DFT results

According to DFT (PBEsol), ordered RbCl₀.₂₅Br₀.₇₅ [Pm-3m, #221] (-2.4% [110] uniaxial strain) has a min. optical phonon freq. at Γ (imag. as negative) of 30.58 cm^-1.
At the DFT (PBEsol) level, Cs1 N1 O3 [R3m, #160] (remark: doubtful) shows a unit cell dimension c of 10.46 angstrom.
According to DD-PBE0, Ba2 O6 Sn1 Ti1 [Amm2, #38] has a calculated band-gap energy of 4.11 eV.
According to r²SCAN+SOC, C4 Mo1 Ta2 W1 [Amm2, #38] has a density of states within about 0.2 eV of the Fermi energy of 0.596 states/eV per atom.
According to mBEEF, C2 Hf3 N2 Ta1 [Cmmm, #65] (fixed Hf₃ZrC₂N₂ cell) has a density of states within about 0.2 eV of the Fermi energy of 0.282 states/eV per atom.
At the DFT (PBEsol) level, Ge2 Pd3 Ru3 Si1 [P-6, #174] (remark: without LO-TO splitting) shows a highest-frequency Γ mode without LO–TO splitting of 364 cm^-1.
At the rVV10 level, S3 Zr1 [P2₁/m, #11] shows a calculated min. direct gap of 1.256 eV. In the lab, S3 Zr1 (P21/m) shows a smallest direct gap of 2.57 eV (ZrSe3 type, single crystal, E perpendicular to b, optical absorption).
At the r2SCAN meta-GGA level, Li3 Na3 Po2 Te1 [Imm2, #44] shows a crystallographic density Dx of 3.979 g/cc, a mean nearest-neighbor separation of 3.033 angstrom, an a-axis length of 5.002 angstrom, a length of lattice vector b of 14.99 angstrom, a unit cell dimension c of 7.071 angstrom and a mean bond length at the Na site for 4-fold coordination of 3.062 angstrom.